Simulation summary

1. LaH$_{2}$I in No. 166: rVV10 volume 21 A^3/atom
2. (001)-oriented tetragonal yttrium dicarbide surface in No. 139, 9.2 Å film: r²SCAN+rVV10 calculated E$_{g}$ 0.0 eV; vs observed: bulk YC2 (CaC2 type (C11a), body-centred tetragonal, I4/mmm): band gap = 0 eV (a metal, no gap)
3. Ca$_{2}$Pt$_{2}$Cd, thin film exposing the (010) face, about 9 Å thick, with Pd for the outermost Pt: BLYP work function Φ 2.6 eV
4. InGa2AlAs4 in P-42m, Mg substituting for In, 1 in 4: SevenNet-l3i5 (machine-learned potential) substitutional energy -0.6 eV
5. YbAu$_{2}$ in No. 139, Hf dopant on an Yb site (HfYb), 1 in 9: DFT (PBEsol) substitutional energy 0.3 eV
6. SnSi$_{3}$O$_{8}$ in No. 156: HSE06 hybrid DFT ΔH$_{f}$ -2.5 eV per atom
7. monoclinic AlInGa2PSb3 in Pm: DFT (PBEsol) volume 28 A^3/atom
8. L12 Fe$_{3}$Ga, Cu dopant on a Ga site (CuGa), 1 in 8: DFT (PBEsol) N(E) within ~0.4 eV of E$_{F}$ 0.772 states/eV per atom, near-E$_{F}$ spin polarization -7.38 %, net μ$_{spin}$ per cell 54.51 μB, maximum local spin moment 2.330 μB
9. Ta$_{4}$CoSi in No. 97: DFT (PBEsol) ΔH$_{f}$ -0.5 eV per atom
10. CoC4N2H8O4 in C2/m, neutral H interstitial, 38-atom cell, from the pure elements: HSE06+D3(BJ) (remark: doubtful: it includes the strain energy of another functional's geometry) formation energy 1.5 eV
11. Mg3CdZn3O7 in Cm, neutral O interstitial, 28-atom cell, from the pure elements: SevenNet-0 (machine-learned potential) formation energy 1.6 eV
12. Ba3IrO6, (010) film, about 12 Å thick (on the ordered crystal's own axes), with Se for the outermost O: HSE06 hybrid DFT (remark: doubtful) calculated E$_{g}$ 0.2 eV
13. (010)-oriented IrTe$_{5}$ surface in No. 12, 4.1 Å film: HSE06 hybrid DFT (remark: doubtful) N(E) within ~0.2 eV of E$_{F}$ 0.250 states/eV per atom
14. tin monoarsenide, thin film exposing the (110) face, about 12 Å thick, with Al for the outermost Sn: DFT (PBEsol) work function Φ 4.6 eV
15. Fe$_{12}$B$_{5}$Si in No. 71, neutral B-on-Fe antisite defect (BFe) (14-fold site), 36-atom cell, from the pure elements: SevenNet-l3i5 (machine-learned potential) formation energy 2.0 eV
16. Ta$_{2}$MoO$_{6}$ in No. 136: vdW-DF-cx calculated E$_{g}$ 0.0 eV